First-principles data

Crystal  Symmetry  Case  Functional  Remark  Result
GeSi5  P-3m1  -1% uniaxial strain along [0001]  GLLB-SC  -  hole effective mass (harmonic mean over directions) 0.208 mₑ
FeLa2LiO6  #148  [0001] axis strained uniaxially by +1.5%  HISS  not the ground state  hole effective mass (harmonic mean over directions) 1.552 mₑ; max. atomic spin moment ms 2.825 Bohr magnetons